tetragonal PtNiSi2 (110) (space group P4mm), 6.9 Å thick film; DFT (PBE) (remark: doubtful); density of states within about 0.2 eV of the Fermi level 0.255 states/eV per atom
monoclinic Sb2SSeTe (space group P2_1/m), 2D sheet, 2-layer; PBE+D3(BJ); ionization potential 4.88 eV